Within PBE0, ordered CuI$_{0.75}$Br$_{0.25}$ in No. 215 (remark: doubtful: it includes the strain energy of another functional's geometry) is found to have an alloy formation enthalpy from the F$\bar{4}$3m parent compounds CuI and CuBr of 6.812 meV atom⁻¹.